orthorhombic Sc$_6$Au$_5$Ag [Cmmm, #65], (010) face, d$_{slab}$ = 14.3 Å
functional: HSE
calculated bandgap energy: 0.00 eV

orthorhombic BaInAgSSe$_2$ [Cmcm, #63]
functional: GGA-PBEsol
calculated bandgap energy: 0.15 eV

NaHoS2 [R-3m]
functional: HSEsol
remark: not the ground state
calculated bandgap energy: 3.08 eV

La$_2$Ir, (10$\bar{1}$0) slab, thickness of about 11 Å, with substitution of the outermost La by Lu
functional: DFT-LDA
calculated bandgap energy: 0.00 eV